Computed values

According to r2SCAN, with faces that a learned potential relaxed and DFT didn't, orthorhombic beryllium selenide [Pmmn, #59] has an energy of formation of a 5 nm nanocrystal based on surface slabs optimised with an ML potential instead of DFT of -0.806 eV atom⁻¹.

According to r2SCAN with spin-orbit coupling, tetragonal CsBe2Al2SbTe4 [P-42_1m, #113] has a r2SCAN spin splitting at the valence band maximum of 0.000 meV, a linear spin-splitting coefficient at the valence band maximum (r2SCAN) of 0.09 eV Å, a r2SCAN Rashba fraction of the VBM spin texture of 0.00 %, a spin splitting at the bottom of the conduction band with the r2SCAN meta-GGA of 0.000 meV and a r2SCAN k-linear spin-splitting coefficient at the CBM of 0.06 eV Å.